DFT results

| compound | space group | case | method | remark | workfunction [eV] |
|---|---|---|---|---|---|
| HfWN2 | P-6m2 | (11-20) surface, 5.5 Å film | DFT-PBE | - | 3.34 |
| CsCl-type ruthenium monoaluminide (110) | - | 8.5 Å film | DFT-PBEsol | - | 4.78 |
| PdNiSi2 | Pmn21 | (010) surface, 5.4 Å film | DFT-PBEsol | - | 4.97 |
| milotaite (PdSbSe) | - | (001) facet, 12.6 Å film | DFT-PBEsol | - | 4.78 |
| VMoGe₄ (100) | P2₁/m | 6.3 Å film | DFT-PBEsol | - | 4.70 |
| titanium disulphide | P3̄m1 | ultrathin sheet, 5 layers | PBE+D3(BJ) | - | 5.82 |
| K2NiF4-type Cs₂AgF₄ (001) | I4/mmm | 7.4 Å film | DFT-PBE | - | 4.09 |
| NiMn | R-3m | (10-10) surface, 6.3 Å film | DFT-PBE | doubtful | 4.37 |